Within HSE06 hybrid DFT, AlB2-type VB2 in P6/mmm is found to have a DOS within ~0.4 eV of E$_{F}$ of 0.285 states/eV per atom.

ZnAg$_{3}$ in Pm$\bar{3}$m, no. 221 was studied in DFT-LDA, where its ΔE$_{f}$ equals -0.04 eV atom⁻¹.

Within WC, MgCN2 in Pnma is found to have a computed E$_{gap}$ of 4.35 eV.

ScMgAlO$_{4}$ in R3m, no. 160 was studied in r2SCAN meta-GGA, where its crystallographic density D$_{x}$ equals 3.537 g/cc, its average nearest-neighbour interatomic distance equals 1.927 angstrom, its lattice parameter a equals 3.240 angstrom, its lattice parameter c equals 24.82 angstrom and its average nearest-neighbor distance at the 4-coordinate Mg site equals 1.954 angstrom.

Within MS1, ordered ZnSn$_{0.5}$Ge$_{0.5}$P$_{0.5}$As$_{1.5}$ in P1, no. 1 (remark: doubtful: the cell isn't fully relaxed) is found to have a ΔE$_{f}$ of -0.17 eV atom⁻¹.

Within DFT (PBEsol), Na4Au2PAs in Amm2 (remark: doubtful: the gap is so narrow that the bands may be inverted) is found to have an average electron effective mass of 0.15 mₑ.

VSiSb in P4/nmm (on the lattice of NbSiSb) was studied in mBEEF, where its DOS within ~0.2 eV of E$_{F}$ equals 0.227 states/eV per atom.

Mn$_{4}$Al$_{3}$Si in P4/mmm, no. 123 (+0.75% biaxial strain parallel to (001)) was studied in DFT (PBEsol), where its perpendicular strain ε$_{⊥}$ along the (001) normal equals -1.198 %.

Within r2SCAN meta-GGA, Na$_{2}$SrCdCl$_{6}$ in Fm$\bar{3}$m, no. 225 is found to have a computed smallest valence-to-conduction band gap at the same k-point of 4.417 eV.

Within PET-MAD-S 1.6 (machine-learned potential), In$_{5}$AlAs$_{3}$P$_{3}$ in P3m1, no. 156 (remark: without LO-TO splitting) is found to have a highest Γ-point phonon frequency of 387 cm^-1.

B3PAsSb in Cm was studied in HSE06 hybrid DFT, where its computed smallest valence-to-conduction band gap at the same k-point equals 1.715 eV.

D019 Ni$_{3}$Sn was studied in DFT-LDA, where its DOS within ~0.2 eV of E$_{F}$ equals 0.596 states/eV per atom.